RPBE//rev-vdW-DF2 run on decomposition of CH3CH2OH* to CH3CHOH* + H* on the (110) surface of molybdenum precovered with ethylbenzene at 1.7 molecules per square nanometer, 1.75 nm² cell, PhEt: ethylbenzene (remark: the search may have missed a lower arrangement of the layer; the clean surface's cell may differ in width) finished: energy of the transition state less that on the clean surface, both relative to the gas = 0.62 eV
rev-vdW-DF2 run on reaction Ru(CH3)Cp(CO)2* → Ru(CH2)Cp(CO)2* + H* on Ru(0001) precovered with 6.3 CH3 per nm², 1.59 nm² cell (remark: this method missed its lab check on clean surfaces' barriers; the barrier may be too high, as the path starts above the reactants' lowest state; the layer rearranges into a higher form than its reference, and a lower one may exist; the search may have missed a lower arrangement of the layer) finished: energy of the transition state less that on the clean surface, both relative to the gas = 1.94 eV
rev-vdW-DF2 run on reaction Si3H8* + Cl* → SiH3SiH2SiH2* + HCl* on Ni/Si-terminated NiSi(111) precovered with 6.9 Cl per nm², 1.16 nm² cell (remark: this method missed its lab check on clean surfaces' barriers; the surface itself rearranges; it binds differently on the clean surface) finished: energy of the transition state less that on the clean surface, both relative to the gas = 0.81 eV
RPBE//rev-vdW-DF2 run on the reaction HCOOH* → COOH* + H* on Rh(211) precovered with 1.7 (Cp) per nm², 1.78 nm² cell (remark: the barrier may be too high, as the path starts above the reactants' lowest state; the layer rearranges into a higher form than its reference, and a lower one may exist; the search may have missed a lower arrangement of the layer; the saddle is mainly another motion than the bond's breaking; the clean surface's cell may differ in width) finished: energy of the transition state less that on the clean surface, both relative to the gas = 0.69 eV
RPBE//rev-vdW-DF2 run on reaction (CH3)2NNH2* → N(CH3)2* + NH2* on Ir(111) precovered with 1.9 hfac per nm², 1.61 nm² cell, hfac: hexafluoroacetylacetonate (remark: the clean surface's cell may differ in width) finished: energy of the transition state less that on the clean surface, both relative to the gas = 0.20 eV
RPBE//rev-vdW-DF2 run on reaction Si2H6* → SiH3SiH2* + H* on Si-terminated PtSi(011) (axes b < a < c) precovered with 3.8 CH2CHCH2 per nm², 1.58 nm² cell (remark: the saddle has no imaginary mode on a rigid slab; the barrier may be too low, as DFT didn't follow the whole path; it binds differently on the clean surface) finished: energy of the transition state less that on the clean surface, both relative to the gas = 0.93 eV
RPBE//rev-vdW-DF2 run on the reaction Ti(N(CH3)2)4* → Ti(N(CH3)2)3* + N(CH3)2* on Si-terminated C54-TiSi2(111) precovered with 5.5 I per nm², 1.82 nm² cell (remark: the barrier may be too high, as the path starts above the reactants' lowest state; the layer rearranges into a higher form than its reference, and a lower one may exist; the clean surface was searched harder than the layer; it binds differently on the clean surface) finished: energy of the transition state less that on the clean surface, both relative to the gas = 1.18 eV
optB88-vdW//rev-vdW-DF2 run on surface reaction Si2H6* + Br* ⟶ SiH3SiH2* + HBr* over Si-terminated NbSi2(10-12) with 6.5 nm⁻² of preadsorbed Br, 1.53 nm² cell (remark: the same calculation in rev-vdW-DF2 missed its lab check on clean surfaces' barriers; the barrier may be too high, as the path starts above the reactants' lowest state; the surface itself rearranges; the layer rearranges into a higher form than its reference, and a lower one may exist; it binds differently on the clean surface; the clean surface's value is doubtful) finished: energy of the transition state less that on the clean surface, both relative to the gas = 1.90 eV